DFT results

Calculations on an Er dopant on a Sb site (ErSb) in monoclinic BiSbTe3 [#10] (ordered alloy, μ(Er) = 0 eV, μ(Sb) = 0 eV, with μ = 0 for each pure element) with r2SCAN+rVV10 with HSE06 band edges (remark: an unsure finite-size correction; the guest's 4f shell is frozen; not checked against measurements) yield a defect formation energy of the 0 charge state for EF at the valence band edge of -3.51 eV and a formation energy for EF in the middle of the band gap of -3.51 eV. With r2SCAN+rVV10, we obtain for a Si dangling bond (backed by two C and one O) near the interface of SiO2 on 3C-SiC(001) (0.7 Å into the 3C-SiC from interface 1, total charge 0, reaction: Si• + H2 → Si-H + H) (remark: one path at one site in one model; the end is hardly a minimum; the same calculation in HSE06 missed its lab check) a final-state energy, EFS, with the bare neutral dangling bond and H2 in the gas phase as the energy zero of 0.81 eV.